Simulation summary

LiNi4FeF12 in No. 109 by a study of an altermagnet's splitting in HSE06 (with r²SCAN+U's k-mesh correction) (remark: from a coarse k-mesh) → average altermagnetic spin splitting (HSE06) 0.029 eV
CuFeO(OH)2F in No. 9 by a study of an altermagnet's splitting in HSE06 (with r²SCAN+rVV10's k-mesh correction) (remark: from a coarse k-mesh) → average altermagnetic spin splitting (HSE06) 0.064 eV
CaCrO(AsO4) in No. 15 by a test of r²SCAN+U's magnetic order (no splitting calculated) → average altermagnetic spin splitting (HSE06) 0.000 eV
VBr3 (vanadium tribromide) in No. 2 by a test of r²SCAN+U+rVV10's magnetic order (no splitting calculated) → average altermagnetic spin splitting (HSE06) 0.000 eV
CsMnVF6 in No. 74 by a study of an altermagnet's splitting in HSE06 (with r²SCAN+U's k-mesh correction) → average altermagnetic spin splitting (HSE06) 0.062 eV
BaNiO2 in No. 46 by a study of an altermagnet's splitting in HSE06 (with r²SCAN+U's k-mesh correction) (remark: from a coarse k-mesh) → average altermagnetic spin splitting (HSE06) 0.031 eV
Co2(AsO4)(OH) (cobalt(II) arsenate hydroxide) in No. 58 by a study of an altermagnet's splitting in HSE06 (with r²SCAN+U's k-mesh correction) (remark: from a coarse k-mesh) → average altermagnetic spin splitting (HSE06) 0.005 eV
CrF3 in P42/mnm by a study of an altermagnet's splitting in HSE06 (with r²SCAN+U's k-mesh correction) (remark: from a coarse k-mesh) → average altermagnetic spin splitting (HSE06) 0.016 eV
CoIBr in No. 24 by a study of an altermagnet's splitting in HSE06 (with r²SCAN's k-mesh correction) (remark: from a coarse k-mesh) → average altermagnetic spin splitting (HSE06) 0.051 eV
Fe2UO6 in No. 4 by a study of an altermagnet's splitting in HSE06 (with r²SCAN's k-mesh correction) (remark: from a coarse k-mesh) → average altermagnetic spin splitting (HSE06) 0.045 eV
V2SCl3 in No. 15 by a test of r²SCAN+U+rVV10's magnetic order (no splitting calculated) → average altermagnetic spin splitting (HSE06) 0.000 eV
CoFe2O2F4 in No. 136 by a study of an altermagnet's splitting in HSE06 (with r²SCAN's k-mesh correction) → average altermagnetic spin splitting (HSE06) 0.104 eV
RbScVF6 in No. 74 by a test of r²SCAN+rVV10's magnetic order (no splitting calculated) → average altermagnetic spin splitting (HSE06) 0.000 eV
CuCo(CO3)2 in No. 14 by a study of an altermagnet's splitting in HSE06 (with r²SCAN's k-mesh correction) (remark: from a coarse k-mesh) → average altermagnetic spin splitting (HSE06) 0.029 eV
NaOsSiO5 in C2/c by a test of r²SCAN's magnetic order (no splitting calculated) → average altermagnetic spin splitting (HSE06) 0.000 eV
MnFe4F15 in C2/c by a test of r²SCAN+U's magnetic order (no splitting calculated) → average altermagnetic spin splitting (HSE06) 0.000 eV
perovskite SrOsO3 in No. 62 by a test of r²SCAN's magnetic order (no splitting calculated) → average altermagnetic spin splitting (HSE06) 0.000 eV
AcCoO3 in No. 74 by a test of r²SCAN+U's magnetic order (no splitting calculated) → average altermagnetic spin splitting (HSE06) 0.000 eV
CuCoO(AsO4) in C2/c by a study of an altermagnet's splitting in HSE06 (with r²SCAN's k-mesh correction) → average altermagnetic spin splitting (HSE06) 0.063 eV
NbMo2O6 in Pc by a study of an altermagnet's splitting in HSE06 (with r²SCAN+U's k-mesh correction) (remark: from a coarse k-mesh) → average altermagnetic spin splitting (HSE06) 0.046 eV
Ba2VH6 in Fm-3m by a test of r²SCAN's magnetic order (no splitting calculated) → average altermagnetic spin splitting (HSE06) 0.000 eV
RbCuCl3 (rubidium copper trichloride) in No. 15 by a test of r²SCAN's magnetic order (no splitting calculated) → average altermagnetic spin splitting (HSE06) 0.000 eV
La2RhO4 in No. 64 by a test of r²SCAN's magnetic order (no splitting calculated) → average altermagnetic spin splitting (HSE06) 0.000 eV
Cu(OH)F (copper(II) hydroxyfluoride) in No. 14 by a test of r²SCAN's magnetic order (no splitting calculated) → average altermagnetic spin splitting (HSE06) 0.000 eV
MnFeO3 in No. 5 by a study of an altermagnet's splitting in HSE06 (with PBE+U's k-mesh correction) → average altermagnetic spin splitting (HSE06) 0.059 eV
Fe2O(PO4) in No. 15 by a study of an altermagnet's splitting in HSE06 (with r²SCAN+U's k-mesh correction) (remark: from a coarse k-mesh) → average altermagnetic spin splitting (HSE06) 0.304 eV
RbMnTaS4 in No. 40 by a test of r²SCAN+rVV10's magnetic order (no splitting calculated) → average altermagnetic spin splitting (HSE06) 0.000 eV
CrSbS3 (chromium antimony trisulfide) in No. 62 by a test of r²SCAN's magnetic order (no splitting calculated) → average altermagnetic spin splitting (HSE06) 0.000 eV
Mg4Ni3O8 in No. 139 by a study of an altermagnet's splitting in HSE06 (with r²SCAN's k-mesh correction) (remark: from a coarse k-mesh) → average altermagnetic spin splitting (HSE06) 0.069 eV
MnF3 (manganic fluoride) in No. 15 by a test of r²SCAN+U's magnetic order (no splitting calculated) → average altermagnetic spin splitting (HSE06) 0.000 eV
Ba3NiO4 in No. 161 by a test of r²SCAN+U's magnetic order (no splitting calculated) → average altermagnetic spin splitting (HSE06) 0.000 eV
orthoferrite samarium ferrite by a study of an altermagnet's splitting in HSE06 (with r²SCAN's k-mesh correction) (remark: from a coarse k-mesh) → average altermagnetic spin splitting (HSE06) 0.020 eV